Simulation summary

We ran PBEsol on monoclinic In4CuAg2 (space group #12) (at a pressure of 3 GPa) and found that its volume is 20 Å^3/atom.